Calculated properties

wide sample 4 of the a-Ti0.50(Si,Ge)0.50/Si0.5Ge0.5 interface with the Ge atom at film site 15 replaced by Ga (coordination shell of 5 Ti, 2 Ge and 2 Si); HSE06 + SOC; ΔE_seg (bulk reference): -0.827 eV; electron injection barrier shift: -0.00159 eV
P for Si in plane 3 (site 2, with 2 Ge and 2 Si as neighbours) at a contact of amorphous Ti0.50(Si,Ge)0.50 on Si0.5Ge0.5, sample 9; r2SCAN (VASP, relaxed, k points: 4); ΔE_seg (bulk reference): -0.18 eV; electron injection barrier shift: -0.391 eV; added volume ΔV from the dopant: 3.48 Å3
substitutional Sb on Si site 2 (1 Ge and 3 Si neighbors) in layer 3 of the a-Ti0.33(Si,Ge)0.67/Si0.5Ge0.5 interface (sample 4); HSE06 + SOC (our DFT code); ΔE_seg (bulk reference): -0.561 eV; electron injection barrier shift: -0.455 eV
Se substituting for Si on the film side of the interface between Si and amorphous Ti0.50Si0.50 (sample 10, site 9, coordinated by 5 Ti and 1 Si); PET-MAD (a learned potential, unrelaxed); ΔE_seg (bulk reference): -1.59 eV